{"compound": "CdSe", "space_group": "P63mc, No. 186", "system": "B4 structure, fully relaxed (pure) shear in the (10-10)[-12-10] system", "method": "r²SCAN", "bond distance r_Cd–Se (bond with the largest elongation, shear strain 0%) [Å]": 2.654, "bond distance r_Cd–Se (bond with the largest elongation, shear strain 1.4%) [Å]": 2.654, "bond distance r_Cd–Se (bond with the largest elongation, shear strain 3.5%) [Å]": 2.655, "bond distance r_Cd–Se (bond with the largest elongation, shear strain 7%) [Å]": 2.658, "bond distance r_Cd–Se (bond with the largest elongation, shear strain 10.5%) [Å]": 2.666, "bond distance r_Cd–Se (bond with the largest elongation, shear strain 14%) [Å]": 2.675}